DFT results

Nb4AlSiC2 (P-6m2, No. 187) was studied in PBEsol, where its density of electronic states g(E) within roughly 0.4 eV on either side of the Fermi level equals 0.384 states/eV per atom. Within r2SCAN, the point defect Mn_{Ru} in hexagonal close-packed ruthenium (1 in 36) is found to have a density of electronic states g(E) within roughly 0.4 eV on either side of the Fermi level of 0.768 states/eV per atom. Within HSE06, the neutral point defect Au_{In} in Sc2Au3In (P-3m1, No. 164) (36-atom cell) is found to have a density of electronic states g(E) within roughly 0.4 eV on either side of the Fermi level of 0.405 states/eV per atom. AgSb2F12 (P-1) was studied in HSE06+D3(BJ), where its density of electronic states g(E) within roughly 0.4 eV on either side of the Fermi level equals 0.170 states/eV per atom. The point defect Nb_{Ta} (11-fold site) in TaRuB (Pmma, No. 51) (1 in 12) was studied in LDA (remark: doubtful: the cells may differ in a second way, such as a distortion that only some of them made, so their differences needn't come from the stated change), where its density of electronic states g(E) within roughly 0.4 eV on either side of the Fermi level equals 0.490 states/eV per atom. The point defect Fe_{Ta} (3-fold site) in Ta4AlC3 MAX phase (12.5% Fe) was studied in r2SCAN, where its density of electronic states g(E) within roughly 0.4 eV on either side of the Fermi level equals 0.248 states/eV per atom. The point defect Rh_{Fe} in Sr3ZrFe2O9 (P-3m1, No. 164) (1 in 6) was studied in PBEsol, where its density of electronic states g(E) within roughly 0.4 eV on either side of the Fermi level equals 0.282 states/eV per atom, its spin polarization near the Fermi level equals -26.15 %, its net μ_spin per cell equals 14.98 Bohr magnetons and its maximum local spin moment equals 2.858 Bohr magnetons. Within HSE06, Zr substituting for Hf in Hf2TiTaN (P4/mmm) (1 in 12) is found to have a density of electronic states g(E) within roughly 0.4 eV on either side of the Fermi level of 0.485 states/eV per atom. The neutral point defect Ag_{Pd} (next to 4 Ag, 2 Bi and 6 Pd) in Pd5Ag2Bi (C2/m, No. 12) (32-atom cell) was studied in PBEsol, where its density of electronic states g(E) within roughly 0.4 eV on either side of the Fermi level equals 0.445 states/eV per atom. V2Fe5Pt (C222, No. 21) was studied in r2SCAN (remark: doubtful), where its density of electronic states g(E) within roughly 0.4 eV on either side of the Fermi level equals 0.782 states/eV per atom, its spin polarization near the Fermi level equals -58.08 % and its maximum local spin moment equals 2.558 Bohr magnetons. The neutral point defect In_{Cr} in CrIn2Se4 (Imma, No. 74) (28-atom cell) was studied in r2SCAN, where its density of electronic states g(E) within roughly 0.4 eV on either side of the Fermi level equals 0.312 states/eV per atom, its spin polarization near the Fermi level equals 30.07 %, its net μ_spin per cell equals 11.42 Bohr magnetons and its maximum local spin moment equals 3.608 Bohr magnetons. Ti8Ta2Al4C5Cl (Pm, No. 6) (close pair) was studied in r2SCAN, where its density of electronic states g(E) within roughly 0.4 eV on either side of the Fermi level equals 0.382 states/eV per atom. Within r2SCAN, the point defect Pb_{Sn} in SrLa2Sn2 (P4/mbm, No. 127) (1 in 12) is found to have a density of electronic states g(E) within roughly 0.4 eV on either side of the Fermi level of 0.658 states/eV per atom. The point defect Ga_{Au} in Sr2Pt3AuSi4 (P-4m2, No. 115) (1 in 4) was studied in vdW-DF-cx, where its density of electronic states g(E) within roughly 0.4 eV on either side of the Fermi level equals 0.405 states/eV per atom. Within HSE06, Hg substituting for Au in Hf4Pt3Au (Pm) (1 in 4) is found to have a density of electronic states g(E) within roughly 0.4 eV on either side of the Fermi level of 0.452 states/eV per atom. CaGa2Ge (P4/mmm, No. 123) was studied in PBEsol, where its density of electronic states g(E) within roughly 0.4 eV on either side of the Fermi level equals 0.411 states/eV per atom.